First-principles data

At the SevenNet-0+D3(BJ) (machine-learned potential) level, TiSnPtS6 (R3, no. 146) (remark: doubtful: it relaxed to a cell whose proportions differ from the given one's by over 8%) shows a lowest optical phonon at the zone centre (negative if imaginary) of 57.07 cm⁻¹.
At the bond-order (force field) level, Cd3Zn2Te5 (Cm, no. 8) shows a lowest optical phonon at the zone centre (negative if imaginary) of 54.21 cm⁻¹.
At the rVV10 level, Hf2VSnSe8 (P2/m, no. 10) (remark: not the ground state) shows a lowest optical phonon at the zone centre (negative if imaginary) of -108.8 cm⁻¹.
According to PET-MAD-S 1.6 (machine-learned potential), ScTi2N2 (Immm, no. 71) has a lowest optical phonon at the zone centre (negative if imaginary) of 238.2 cm⁻¹.
According to MACE-MPA-0 (machine-learned potential), CdHg3Se2Te2 (R3m, no. 160) has a lowest optical phonon at the zone centre (negative if imaginary) of 21.11 cm⁻¹.
At the MACE-MPA-0 (machine-learned potential) level, MnPbTeO6 (P312, no. 149) (remark: not the ground state) shows a lowest optical phonon at the zone centre (negative if imaginary) of 79.64 cm⁻¹.
According to PBEsol, Y6GaSb2 (P-62m, no. 189) has a lowest optical phonon at the zone centre (negative if imaginary) of 40.39 cm⁻¹.
At the PET-MAD-S 1.6 (machine-learned potential) level, CaMgLaAg (P4mm) shows a lowest optical phonon at the zone centre (negative if imaginary) of 81.52 cm⁻¹.
According to MEAM (force field), V11Co (Immm, no. 71) has a lowest optical phonon at the zone centre (negative if imaginary) of 112.7 cm⁻¹.
At the PET-OMat-S (machine-learned potential) level, Ta4Nb5 (P-3m1) shows a lowest optical phonon at the zone centre (negative if imaginary) of 65.44 cm⁻¹.
At the PBEsol level, CaIrGaAl (R3m, no. 160) shows a lowest optical phonon at the zone centre (negative if imaginary) of 123.7 cm⁻¹.
At the PBEsol level, MgAg4Al2 (R-3m, no. 166) shows a lowest optical phonon at the zone centre (negative if imaginary) of 46.89 cm⁻¹.
According to PET-OMat-S (machine-learned potential), YNiF5 (C2/c) (remark: not the ground state) has a lowest optical phonon at the zone centre (negative if imaginary) of -52.61 cm⁻¹.
At the MACE-MPA-0 (machine-learned potential) level, Sc2Pt2Ga (Immm) shows a lowest optical phonon at the zone centre (negative if imaginary) of 69.29 cm⁻¹.
According to PBEsol, Sc2Te3 (R-3) has a lowest optical phonon at the zone centre (negative if imaginary) of 72.37 cm⁻¹.
At the PBEsol level, W2Al (P-3m1, no. 164) shows a lowest optical phonon at the zone centre (negative if imaginary) of 151.6 cm⁻¹.
According to PBEsol, SrLaCuTe3 (P21/m, no. 11) has a lowest optical phonon at the zone centre (negative if imaginary) of 21.45 cm⁻¹.
At the PBEsol level, Pd2NiTe4 (C2/m, no. 12) shows a lowest optical phonon at the zone centre (negative if imaginary) of 50.89 cm⁻¹.
At the r2SCAN level, Pt3Ni2Al (Cmmm) (remark: doubtful: the result may have an error that comes from the set-up or the analysis) shows a lowest optical phonon at the zone centre (negative if imaginary) of -397.7 cm⁻¹.
At the PBEsol level, BaMgAu2Zn (I-4m2, no. 119) shows a lowest optical phonon at the zone centre (negative if imaginary) of 64.18 cm⁻¹.
At the EAM (force field) level, CoAgCu4 (P4mm) shows a lowest optical phonon at the zone centre (negative if imaginary) of 67.59 cm⁻¹.
According to EAM (force field), NiAgCu2 (R-3m, no. 166) has a lowest optical phonon at the zone centre (negative if imaginary) of 52.41 cm⁻¹.
According to PET-OMat-S (machine-learned potential), Eu5Pd2 (C2/c) has a lowest optical phonon at the zone centre (negative if imaginary) of 33.90 cm⁻¹.
At the r2SCAN level, Fe2CoPt (I-4m2) shows a lowest optical phonon at the zone centre (negative if imaginary) of 113.7 cm⁻¹.
According to PBEsol, In2Al3PAs4 (Cm, no. 8) has a lowest optical phonon at the zone centre (negative if imaginary) of 48.75 cm⁻¹.
At the PBEsol level, CrPd4 (I4/m, no. 87) (remark: not the ground state) shows a lowest optical phonon at the zone centre (negative if imaginary) of 126.3 cm⁻¹.
At the EAM (force field) level, FeCo3Pd3 (Imm2, no. 44) shows a lowest optical phonon at the zone centre (negative if imaginary) of 55.79 cm⁻¹.
According to PBEsol, Fe5B2 (Cmmm) has a lowest optical phonon at the zone centre (negative if imaginary) of 162.1 cm⁻¹.
At the r2SCAN level, In6P2As3Sb (P2/m, no. 10) shows a lowest optical phonon at the zone centre (negative if imaginary) of 31.16 cm⁻¹.
According to SevenNet-0 (machine-learned potential), AgZn2GaO4 (I-42m, no. 121) has a lowest optical phonon at the zone centre (negative if imaginary) of 66.56 cm⁻¹.
At the PET-OMat-S (machine-learned potential) level, SrPtZn (P63/mmc) shows a lowest optical phonon at the zone centre (negative if imaginary) of 51.35 cm⁻¹.
According to rVV10, Hf3Zr2S4Se6 (Cm, no. 8) has a lowest optical phonon at the zone centre (negative if imaginary) of 35.82 cm⁻¹.